First-principles data

Compound & Space group & System & Functional & Result \\
\hline
K₂MoO₄ (potassium molybdate) & #2 & Rb on the K site (site 2 of 2), 1 in 8 & r2SCAN meta-GGA & lattice constant a 6.072 Å; lattice constant b 6.917 Å; lattice constant c 7.602 Å; mean distance from the doped site to its 6 nearest neighbours 2.894 Å; change in volume per atom 1.607 % \\
Al2In4N5P & Cm, no. 8 & - & DFT (PBEsol) & lattice constant a 18.30 Å; lattice constant b 3.412 Å; lattice constant c 5.777 Å \\
AlInMgO4 & R3m, no. 160 & - & DFT (PBE) & lattice constant a 3.316 Å; lattice constant c 25.41 Å \\
Ti3ScN4 & R-3m, no. 166 & niobium dopant on a titanium site (NbTi) (site 1 of 2), 8.33% Nb doping & DFT (PBEsol) & lattice constant a 3.022 Å; lattice constant c 29.61 Å; mean distance from the doped site to its 6 nearest neighbours 2.154 Å; change in volume per atom 0.866 % \\